{"formula": "PbCuGeAs₃", "sg": "P1, no. 1", "xc": "r2SCAN+rVV10", "remark": "doubtful: it includes the strain energy of another functional's geometry", "E_mix (ref. CuGe₂As₃ and CuPb₂As₃, both Cc) [meV atom⁻¹]": 7.670}